First-principles data

| Crystal | Symmetry | System | Method | Result |
|---|---|---|---|---|
| Mo$_{2}$Si$_{3}$C$_{5}$ | R3m, No. 160 | - | revTPSS | density of states within about 0.2 eV of the Fermi level 0.354 states/eV per atom |
| TiRh3 | Pm-3m | +3% uniaxial strain along [001], other dimensions held | rMS-RPBEl | density of states within about 0.2 eV of the Fermi level 0.893 states/eV per atom; mean Fermi velocity 4.033 10⁵ m/s; energy relative to the unstrained cell 13.11 meV/atom; uniaxial stress, positive in tension 10.58 GPa |
| CaIrCuSi$_{2}$ | I$\bar{4}$m2, No. 119 | - | LDA | density of states within about 0.2 eV of the Fermi level 0.422 states/eV per atom |
| Ni$_{2}$Ga$_{2}$Al | P$\bar{3}$m1, No. 164 | ε$_{biax}$ = +1% in the (0001) plane, all other strains zero | GGA-PBEsol | density of states within about 0.2 eV of the Fermi level 0.275 states/eV per atom; energy relative to the unstrained cell 2.824 meV/atom; mean in-plane stress, positive in tension 3.230 GPa |
| NbAl | P$\bar{6}$m2, No. 187 | - | SG4 | density of states within about 0.2 eV of the Fermi level 0.706 states/eV per atom; mean Fermi velocity 4.739 10⁵ m/s |
| ZrTa2C | Cmmm | +2% biaxial strain in the (001) plane, other dimensions held | HSE | density of states within about 0.2 eV of the Fermi level 0.525 states/eV per atom; mean Fermi velocity 4.085 10⁵ m/s; energy relative to the unstrained cell 18.96 meV/atom; mean in-plane stress, positive in tension 8.897 GPa |
| Ca$_{2}$Pd$_{3}$Si | R$\bar{3}$m, No. 166 | (11$\bar{2}$0) biaxial strain, ε = +2% | WC | density of states within about 0.2 eV of the Fermi level 0.332 states/eV per atom |
| Sc$_{2}$ZrGaN | P4/mmm, No. 123 | - | r2SCAN+D3(BJ)-ATM | density of states within about 0.2 eV of the Fermi level 0.459 states/eV per atom |